Simulation summary

Task: estimate the r2SCAN+U result for Cu2NiV3(PO4)6 (P1, no. 1).
Answer: K/G 2.90, speed of sound (longitudinal) 7.38 km/s, transverse wave speed c_T 3.59 km/s, average sound speed v_avg 4.03 km/s, Debye temperature 527 K and minimum lattice thermal conductivity κ_min 1.6 W/mK

Q: What does r2SCAN give for UNi2P2 (I4/mmm, no. 139) (remark: metallic, and in good metals electrons carry most of the heat)?
A: The K/G is 2.32, the speed of sound (longitudinal) is 4.67 km/s, the transverse wave speed c_T is 2.44 km/s, the average sound speed v_avg is 2.73 km/s, the Debye temperature is 335 K and the minimum lattice thermal conductivity κ_min is 0.90 W/mK.

Q: What does r2SCAN give for Ti2Fe3Sn (P63/mmc, no. 194) (remark: metallic, and in good metals electrons carry most of the heat)?
A: The K/G is 1.93, the speed of sound (longitudinal) is 5.44 km/s, the transverse wave speed c_T is 3.01 km/s, the average sound speed v_avg is 3.36 km/s, the Debye temperature is 406 K and the minimum lattice thermal conductivity κ_min is 1.1 W/mK.

Task: estimate the r2SCAN+rVV10 result for C10H3Br2Cl2IN2 (P1).
Answer: K/G 2.25, speed of sound (longitudinal) 2.57 km/s, transverse wave speed c_T 1.36 km/s, average sound speed v_avg 1.52 km/s, Debye temperature 178 K and minimum lattice thermal conductivity κ_min 0.46 W/mK

Q: What does r2SCAN give for Ca2Ir3PtGe4 (P-4m2, no. 115) (remark: metallic, and in good metals electrons carry most of the heat)?
A: The K/G is 3.79, the speed of sound (longitudinal) is 4.30 km/s, the transverse wave speed c_T is 1.90 km/s, the average sound speed v_avg is 2.14 km/s, the Debye temperature is 243 K and the minimum lattice thermal conductivity κ_min is 0.65 W/mK.

Task: estimate the r2SCAN result for Hf4Fe3Cu (P4/mmm, no. 123) (remark: metallic, and in good metals electrons carry most of the heat).
Answer: K/G 2.14, speed of sound (longitudinal) 4.34 km/s, transverse wave speed c_T 2.33 km/s, average sound speed v_avg 2.60 km/s, Debye temperature 308 K and minimum lattice thermal conductivity κ_min 0.79 W/mK

Q: What does r2SCAN give for Sc4Rh12P (Im-3m, no. 229) (remark: metallic, and in good metals electrons carry most of the heat)?
A: The K/G is 2.86, the speed of sound (longitudinal) is 5.63 km/s, the transverse wave speed c_T is 2.75 km/s, the average sound speed v_avg is 3.09 km/s, the Debye temperature is 373 K and the minimum lattice thermal conductivity κ_min is 1.0 W/mK.

Task: estimate the r2SCAN result for La2MnZnN (P4/mmm, no. 123) (remark: metallic, and in good metals electrons carry most of the heat).
Answer: K/G 1.65, speed of sound (longitudinal) 4.75 km/s, transverse wave speed c_T 2.75 km/s, average sound speed v_avg 3.05 km/s, Debye temperature 328 K and minimum lattice thermal conductivity κ_min 0.74 W/mK